| Crystal | Symmetry | Method | Result |
|---|---|---|---|
| HfZr3Co4Ni4Zn4 | P-43m | r2SCAN | DOS within ~0.4 eV of E$_F$ 0.696 states/eV per atom; ΔH$_{mix}$ relative to ZrCoNiZn (F$\bar{4}$3m) and HfCoNiZn (F$\bar{4}$3m) 0.288 meV atom⁻¹ |
| CaAuZn$_3$ | C2/c | HSE06 | DOS within ~0.4 eV of E$_F$ 0.381 states/eV per atom |